Calculated properties

Within EAM (force field), Zr$_8$Fe$_3$Ni (space group P422) (remark: doubtful: it relaxed to a cell whose proportions differ from the given one's by over 8%) is found to have a volume of 18 Å³/atom.